DFT results

HSE06 on r2SCAN geometries gives an O atom (of a hydroxyl; neighbours Ga at 1.87 Å (which has 5 O), In at 2.09 Å (6 O); H at 0.995 Å; 1.0 Å from the defect) at an O vacancy holding two H (charge +2; as one H on metal and a hydroxyl; the missing O was bonded to 2 In, 1 Ga and 1 Zn; nearest metals In at 2.0 Å, Zn at 2.1 Å, Ga at 2.3 Å, In at 2.8 Å and Zn at 3.2 Å) in InGaZnO4 in the amorphous phase (remark: such values missed their lab check; a learned potential made the glass) a NQCC C_Q for ¹⁷O of 6.14 MHz and an EFG asymmetry parameter η of 0.59.

HSE gives an O vacancy with added S near the interface of amorphous HfO2 on amorphous In3GaZn2O8 (0.1 Å into the amorphous HfO2 from interface 1) (remark: one site in one model; a lower structure may be missing; includes a wider rearrangement of the stack; not checked against measurements) a passivation reaction energy (negative if exothermic) exchanging atoms with orthorhombic S8 (Fermi level at mid-gap of amorphous In3GaZn2O8) of 0.92 eV and a passivation reaction energy (negative if exothermic) from H2S, releasing H2, Fermi level at mid-gap of amorphous In3GaZn2O8 of 1.34 eV.

rev-vdW-DF2 gives Cl2 adsorbed on the clean Ir(111) surface (coverage 0.98 per nm², reacted: split into 2 × Cl (on Ir), 1 Cl-Cl bond opened) a shortest Cl_ads–Ir_surf bond distance of 2.48 Å.

r2SCAN (VASP) gives In substituting for Si at the (111) coherent twin boundary in cubic silicon (Si) [Fd-3m] (q = 0, including its carrier, as in heavily doped material) a net atomic charge of In from Bader analysis, site nearest the fault plane of 0.2 e, a distance from In on the site closest to the fault plane to its nearest Si neighbor of 2.523 Å, an In off-site displacement (site nearest the fault plane) of 0.02 Å, a QTAIM charge of In at a site remote from the fault of 0.2 e, a d_min(In–Si) far from the fault of 2.515 Å and an off-center displacement of In far from the fault of 0.01 Å.

PBE0-D3(BJ) gives the gas-phase reaction ZrCp2Cl2 + H2O → ZrCp2Cl(OH) + HCl (remark: not checked against measurements) a reaction enthalpy at 298 K of 54.8 kJ/mol and an entropy of reaction, ΔS_rxn (T = 298 K, P = 1 bar) of 4 J/(mol K).

rev-vdW-DF2 on r2SCAN+rVV10 geometries gives a pristine freestanding hexagonal SiO2 bilayer with one O2 molecule on it (remark: r2SCAN+rVV10 missed its lab check on the few such cases measured) a physisorption energy (negative if bound) of -0.107 eV and an energy in the potential well inside the pore with respect to the isolated gas species of -0.078 eV.

r²SCAN gives a Co(Mo) center in orthorhombic molybdenum mononitride (MoN) [Pnma] a net Bader charge of cobalt of 0.93 e, a local magnetic moment on Co of 1.98 Bohr magnetons, a defect relaxation volume of -2.3 Å^3, a shortest Co-N interatomic distance of 2.14 Å and a shortest Co-Mo interatomic distance of 2.69 Å.

r2SCAN+rVV10 predicts that a t-Hf0.5Zr0.5O2 (110) slab in vacuum (P42/nmc, 8 cation layers) (Miller indices referred to a 3.6 × 3.6 × 5.2 Å cell, alternating Hf and Zr planes, 2 O each replaced by 2 F per surface per 26 Å² cell) (remark: not checked against measurements; it may have no barrier to the lower form; only metastable; the k-mesh can miss a band edge) has an ionization energy (IE) on the side with the higher vacuum energy of 8.01 eV, an E_vac − E_VBM at the surface with the lower E_vac of 7.94 eV, an electron affinity (EA) at the higher-vacuum-level face of 3.39 eV, a depth of the conduction band minimum below the lower of the two surface vacuum levels of 3.31 eV and a calculated energy band gap (counting any surface states) of 4.63 eV.